DFT results

* PdPtS2 [P42/m], temperature: 300: Boltzmann equation in r2SCAN mean lattice thermal conductivity in r2SCAN at 300 K 23.7 W/(m K), lattice thermal conductivity in its worst direction at 300 K by the Boltzmann equation in r2SCAN 23.35 W/(m K), ratio of the best direction's lattice thermal conductivity to the worst's at 300 K by the Boltzmann equation in r2SCAN 1.05, mean width of the phonons, as a share of their frequency, at 300 K by the Boltzmann equation in r2SCAN 0.24 %, share of the lattice thermal conductivity that is tunnelling between modes at 300 K by the Boltzmann equation in r2SCAN 0.45 %
* Zr<sub>4</sub>Mo [#12]: r²SCAN volume 21.4 Å³ per atom